Calculated properties

[SevenNet-0 (machine-learned potential)] Zr2YN3 in I4/mmm, tetragonal, ε_biax = +0.5% in the (001) plane (remark: without LO-TO splitting): highest optical phonon frequency at Γ = 469 cm⁻¹
[optB86b-vdW] Li2InCl3 in Immm: conduction-band effective mass = 0.57 m0
[MACE-MPA-0 (machine-learned potential)] Zn3Ca in Pm-3m, cubic: volume per atom = 20.1 Å3/atom
[rVV10] Zn2PdTa3 in P4/mmm, tetragonal: density of states N(E) averaged over approximately E_F ± 0.2 eV = 0.616 states/eV per atom
[HSE06] Zn2Ag2Sr3P4 in P-3m1, trigonal: E_f = -0.80 eV atom⁻¹
[PET-MAD-S 1.6 (machine-learned potential)] wurtzite lanthanum mononitride (remark: doubtful: it relaxed to a cell whose proportions differ from the given one's by over 8%): E_f = -1.57 eV atom⁻¹ [experiment: LaN (Fm-3m): formation enthalpy -72 kcal/mol (298 K)]
[r²SCAN] ZnCd2STe2 in C222 (remark: without LO-TO splitting): highest optical phonon frequency at Γ = 250 cm⁻¹
[PET-MAD-S 1.6+D3(BJ) (machine-learned potential)] CuAgRb2Te2 in P-6m2, hexagonal (remark: without LO-TO splitting): highest optical phonon frequency at Γ = 173 cm⁻¹